compound	system	method	remark	E_t − E_V (+2/+1, o-HfO2) [eV]
NH-decorated O vacancy near the interface of orthorhombic HfO2(100) on an amorphous SiO2 layer	within orthorhombic-phase HfO2 at a distance of 0.3 Å from interface 1	DFT (r2SCAN)	one site in one model; a metastable level in HSE06; a nearby site is lower; a lower state of another sort isn't counted; includes a wider rearrangement of the stack; its depth differs with its charge; the same calculation in HSE06 missed its lab check	0.94